Calculations on cubic K3PCl6 [Fm-3m] with DFT (r2SCAN) yield a density of 2.003 g/cm³, a mean distance to the nearest neighbour of 2.726 Å, a lattice constant a of 10.62 Å and a mean distance from the P site to its 6 nearest neighbours of 2.404 Å.

Calculations on PdFeCo3Ni3 [P4mm] with DFT (PBEsol) yield a density of 9.640 g/cm³, a mean distance to the nearest neighbour of 2.471 Å, a lattice constant a of 3.551 Å, a lattice constant c of 7.039 Å and a mean distance from the Pd site to its 12 nearest neighbours of 2.529 Å.